Co8V5 in R-3m by PBEsol => lowest q = 0 optical phonon frequency ν_opt (minus sign if imaginary) 70.51 cm^-1
Sn4PtS9Se in P3m1, neutral Sn vacancy (site 3 of 4), 45-atom cell, from the pure elements by r2SCAN+D3(BJ)-ATM+SOC (remark: doubtful: it includes the strain energy of another functional's geometry) => E_f 3.56 eV
YLa5Sb6 in C2/m, Cu_i (q = 0) center, supercell size: 36 atoms by r2SCAN+SOC => mean density of states in a window of roughly ±0.4 eV centred on EF 0.149 states/eV per atom
Ni8Sc3Mg in Cm, Co_Ni center (site 1 of 4), 1 of 24 replaced by HSE06 (remark: doubtful: the cells may be in different spin or electronic states, so their differences needn't come from the stated change) => substitution energy E_sub -0.48 eV